First-principles data

Within one-shot HSE06 on r²SCAN+rVV10 orbitals and geometries, a free-standing (001) film of 6 cation layers cut from polar orthorhombic (Pca21) Hf0.5Zr0.5O2 (polar axis c, Hf and Zr in alternate planes, 1×2 cell, with 2 × (OH⁻ added on the positive face and H⁺ added on the negative face), doped with 1 Be for Hf and 1 O vacancy per 53 Å² cell, dopants in the outermost cation layer at the polarization's negative face) (remark: the same calculation in r2SCAN+rVV10 missed its lab check; includes a lasting rearrangement of the host; the doped film is only metastable with the dopants in the middle; includes a rearrangement of a face with the dopants in the middle) is found to have a segregation energy from the film's middle (negative if favorable) of -1.876 eV per Be.